DFT results

Task: estimate the r²SCAN+rVV10 result for the ligand transfer F* + AlH(CH3)2 → H* + AlF(CH3)2, which hands H to a top Al atom (originally bonded to 3 O and 3 F) on fluorinated α-Al₂O₃(0001), θ(F) = 15.3 nm⁻² (in-plane supercell area: 1.37 nm2).
Answer: hydrogen-aluminum distance in the transition-state geometry, for the bond that forms 1.55 angstrom, aluminum-fluorine distance in the transition-state geometry, for the bond that forms 1.74 angstrom, Al-H separation at the saddle point (bond broken in the reaction) 1.72 angstrom, F-Al separation at the saddle point (bond broken in the reaction) 3.33 angstrom and lower limit of the imaginary vibrational frequency at the transition state 169 cm⁻¹